Calculated properties

Within HSE06, Sb on Al's site in alpha-Al2O3 (space group R-3c) (charge +1, spin 1/2, about C3 symmetry, nucleus: O with 4 Al at 1.84 to 2.00 Å, 4.2 Å from the atom with the most spin, mean of 3 alike) (remark: this charge is never the stable one) is found to have a principal ¹⁷O hyperfine value (smallest in size) of -4.81 MHz, a principal ¹⁷O hyperfine value (middle in size) of -4.87 MHz, a principal ¹⁷O hyperfine value (largest in size) of -8.52 MHz and a core-polarization part of the isotropic ¹⁷O hyperfine coupling of 0.81 MHz.

Within scalar-relativistic CCSD(T), a pair of neutral P and Pt atoms in vacuum (most stable electronic state found, E = 0 for the dissociated atoms) (remark: not checked against measurements; lacks spin-orbit coupling, which matters here) is found to have an interaction energy (1.6 Å apart) of 1.933 eV, an interaction energy (1.8 Å apart) of -2.695 eV and an interaction energy (2 Å apart) of -3.856 eV.